We ran DFT (r2SCAN) on Sr$_2$Rh$_4$AuSn$_3$ (P$\bar{4}$m2) and found that its plasma frequency is 3.15 eV, its rms electron group velocity at E$_F$ is 4.51 ×10⁵ m/s, its product of electrical resistivity ρ and carrier mean free path λ is 22.8 ×10⁻¹⁶ Ω m², its smallest principal plasma frequency is 2.34 eV, its plasma frequency along the direction where it is highest is 3.48 eV and its resistivity scaling figure of merit ρλ for the best axis is 19.0 ×10⁻¹⁶ Ω m².
We ran DFT (r2SCAN) on Eu2LuS3 (P-3m1) and found that its magnetization M is 0.00 μB per atom.
When Sc3TiRu4 (P4/mmm) is calculated with DFT (r2SCAN), the plasma frequency is 6.26 eV, the rms electron group velocity at E$_F$ is 6.26 ×10⁵ m/s, the product of electrical resistivity ρ and carrier mean free path λ is 8.57 ×10⁻¹⁶ Ω m², the smallest principal plasma frequency is 5.79 eV, the plasma frequency along the direction where it is highest is 6.48 eV and the resistivity scaling figure of merit ρλ for the best axis is 8.07 ×10⁻¹⁶ Ω m².
When Ti6CON (P42nm) is calculated with DFT (r2SCAN) (remark: metallic, and in good metals electrons carry most of the heat), the Pugh's ratio B/G is 1.90, the longitudinal acoustic velocity is 8.41 km/s, the shear-wave speed c$_s$ is 4.68 km/s, the Debye sound velocity v$_D$ is 5.21 km/s, the Debye temperature θ$_D$ is 668 K and the glass limit of κ$_{lat}$ is 1.8 W/(m·K).
We ran DFT (r2SCAN) on GdTb(PO$_4$)$_2$ (I$\bar{4}$m2) and found that its V/N is 12.2 Å3/atom.
We ran DFT (r2SCAN) on CaPd$_4$Al$_8$ (I4/mmm) and found that its plasma frequency is 4.55 eV, its rms electron group velocity at E$_F$ is 7.30 ×10⁵ m/s, its product of electrical resistivity ρ and carrier mean free path λ is 18.0 ×10⁻¹⁶ Ω m², its smallest principal plasma frequency is 3.95 eV, its plasma frequency along the direction where it is highest is 4.82 eV and its resistivity scaling figure of merit ρλ for the best axis is 16.5 ×10⁻¹⁶ Ω m².
When TlCuSc$_2$S$_4$ (Cmcm) is calculated with DFT (r2SCAN), the m$_e$*[100] is 0.40 mₑ, the effective electron mass in the b direction is 1.4 mₑ and the electron effective mass along [001] is 2.3 mₑ.
When TiV$_5$W$_4$ (P4/mmm) is calculated with DFT (r2SCAN), the electric field gradient (EFG) V$_{zz}$ at titanium nuclei is -1.06 ×10²¹ V/m², the EFG asymmetry parameter η at the Ti site is 0.00, the size of the Ti NMR quadrupolar coupling C$_Q$ is 6.34 MHz and the highest nuclear quadrupole resonance frequency of titanium is 1.36 MHz.
When Na$_6$VBr$_8$ (Fm$\bar{3}$m) is calculated with hybrid DFT (HSE06), the size of the largest magnetic moment inside any vanadium atomic sphere is 2.62 μB.
We ran DFT (r2SCAN) on Li$_3$PaU$_2$Se$_6$ (C2/m) and found that its Pa 6d orbital occupancy per atom is 2.5, its Pa 5f orbital occupancy per atom is 1.8, its occupied Pa 5f band centre relative to E$_F$ is -1.21 eV, its U 6d orbital occupancy per atom is 2.3, its U 5f orbital occupancy per atom is 3.0 and its occupied U 5f band centre relative to E$_F$ is -1.01 eV.
We ran r²SCAN+rVV10 on YZrSb$_2$ (R$\bar{3}$m) (remark: metallic, and in good metals electrons carry most of the heat) and found that its Pugh's ratio B/G is 1.86, its longitudinal acoustic velocity is 4.63 km/s, its shear-wave speed c$_s$ is 2.59 km/s, its Debye sound velocity v$_D$ is 2.89 km/s, its Debye temperature θ$_D$ is 287 K and its glass limit of κ$_{lat}$ is 0.61 W/(m·K).
When LaPd2Pt (P4/mmm) is calculated with DFT (r2SCAN), the Im ε$_{inter}$ at ħω = 0.5 eV is 0.12, the Im ε$_{inter}$ at ħω = 0.75 eV is 0.33, the Im ε$_{inter}$ at ħω = 1 eV is 0.34, the Im ε$_{inter}$ at ħω = 1.25 eV is 0.38, the Im ε$_{inter}$ at ħω = 1.5 eV is 3.6 and the Im ε$_{inter}$ at ħω = 2 eV is 23.
We ran r²SCAN+U on PbFeF$_5$ (C2/c) and found that its E$_{form}$ is -2.59 eV/atom.
When La$_2$RhAu$_3$Zn$_4$ (P$\bar{4}$m2) is calculated with DFT (r2SCAN), the Im ε$_{inter}$ at ħω = 0.5 eV is 109, the Im ε$_{inter}$ at ħω = 0.75 eV is 69, the Im ε$_{inter}$ at ħω = 1 eV is 42, the Im ε$_{inter}$ at ħω = 1.25 eV is 25, the Im ε$_{inter}$ at ħω = 1.5 eV is 16 and the Im ε$_{inter}$ at ħω = 2 eV is 13.
When Ba$_3$In$_4$Sn$_2$ (C2/m) is calculated with DFT (r2SCAN), the CIELAB lightness L* is 73, the CIE 1976 a* coordinate is 1, the CIELAB b* is 0.00 and the chroma (C*$_{ab}$) is 1.
When Ta$_3$Nb$_2$Ru (Imma) is calculated with DFT (r2SCAN), the V/N is 17.1 Å3/atom.
We ran DFT (r2SCAN) on CaH$_4$C$_4$O$_6$ (calcium tartrate) (C222$_1$) and found that its shear modulus μ is 23.5 GPa, its Young's modulus E is 61.7 GPa, its negative ratio of transverse to axial strain is 0.31, its mass per unit volume is 2.29 g/cc, its B is 52.3 GPa and its universal anisotropic index is 1.8.
We ran DFT (r2SCAN) on CaLaIrGe$_2$ (C2/m) and found that its Ir–Ge nearest-neighbor distance is 2.47 Å, its Ca–Ge nearest-neighbor distance is 3.04 Å and its La–Ge nearest-neighbor distance is 3.16 Å.
When DyCoIn$_5$ (P4/mmm) is calculated with DFT (r2SCAN), the CIELAB lightness L* is 84, the CIE 1976 a* coordinate is -4, the CIELAB b* is 1 and the chroma (C*$_{ab}$) is 4.
When V$_3$Ru$_4$Si (R$\bar{3}$m) is calculated with DFT (r2SCAN), the average Bader volume of V is 9.1 Å3, the average Bader volume of Ru is 16.6 Å3 and the average Bader volume of Si is 10.9 Å3.
When Lu$_2$ZrO$_5$ (Cmcm) is calculated with DFT (r2SCAN), the Pugh's ratio B/G is 2.77, the longitudinal acoustic velocity is 5.70 km/s, the shear-wave speed c$_s$ is 2.82 km/s, the Debye sound velocity v$_D$ is 3.16 km/s, the Debye temperature θ$_D$ is 382 K and the glass limit of κ$_{lat}$ is 1.0 W/(m·K).
When Ti4GeC2S (P-6m2) is calculated with DFT (r2SCAN), the theoretical band gap is 0.00 eV.
We ran DFT (r2SCAN) on La$_2$Mg$_{16}$Sn (R3m) and found that its Fermi-level DOS projected onto La 5d orbitals (per eV per La atom) is 0.80, its Fermi-level DOS projected onto La 4f orbitals (per eV per La atom) is 0.11, its Fermi-level DOS projected onto Sn 5s orbitals (per eV per Sn atom) is 0.047 and its Fermi-level DOS projected onto Sn 5p orbitals (per eV per Sn atom) is 0.20.
We ran hybrid DFT (HSE06) on Rb2BaPuO5 (Immm) and found that its theoretical band gap is 2.72 eV.
We ran r²SCAN+rVV10 on Ba2Te6Tl3U (C2/m) and found that its V/N is 38.8 Å3/atom.
When K$_2$Bi$_8$Se$_{13}$ (C2/m) is calculated with r²SCAN+rVV10, the electron DOS mass m$_{de}$ is 0.30 mₑ, the conduction-band effective DOS at 300 K is 4e+18 cm^-3, the splitting between the lowest and second-lowest conduction bands is 0.49 eV, the hole eff. mass is 1.4 mₑ, the hole DOS mass m$_{dh}$ is 2.9 mₑ and the N$_v$ at 300 K is 1.3e+20 cm^-3.
We ran DFT (r2SCAN) on Sr2Zn(BO3)2 (C2/m) and found that its Zn 3d orbital occupancy per atom is 10, its centre of gravity of the occupied Zn 3d states with respect to the top of the valence band is -4.33 eV, its B 2p orbital occupancy per atom is 1.0, its centre of gravity of the occupied B 2p states with respect to the top of the valence band is -4.39 eV, its O 2p orbital occupancy per atom is 5.1 and its centre of gravity of the occupied O 2p states with respect to the top of the valence band is -2.69 eV.
When K$_4$UNp$_3$S$_8$ (R$\bar{3}$m) is calculated with r²SCAN+rVV10, the magnetization M is 0.94 μB per atom.
When K3Tb2DyO6 (C2/m) is calculated with DFT (r2SCAN), the average Bader volume of K is 18.6 Å3, the average Bader volume of Tb is 14.3 Å3, the average Bader volume of Dy is 13.8 Å3 and the average Bader volume of O is 16.0 Å3.
We ran DFT (r2SCAN) on Mg$_3$CdO$_4$ (Pmmm) and found that its linear pressure coefficient of E$_g$ is 27.9 meV/GPa, its theoretical hydrostatic deformation potential of the gap (dE_g/dlnV) is -4.47 eV, its theoretical change in the smallest direct energy gap per unit volumetric strain is -6.52 eV and its B is 160 GPa.
We ran DFT (r2SCAN) on Ba$_6$PdPtAu$_2$ (R3) and found that its ⟨q$_{Bader}$⟩(Ba) is 1.06 e, its ⟨q$_{Bader}$⟩(Pd) is -1.61 e, its ⟨q$_{Bader}$⟩(Pt) is -1.80 e and its ⟨q$_{Bader}$⟩(Au) is -1.49 e.
When BaNiUS$_4$ (P$\bar{1}$) is calculated with DFT (r2SCAN), the hole effective mass m$_h$* at 10° from [100] is 1.0 mₑ, the m*$_h$ (5° off [01$\bar{1}$]) is 4.6 mₑ and the m*$_h$ (15° off [1$\bar{1}$$\bar{1}$]) is 23 mₑ.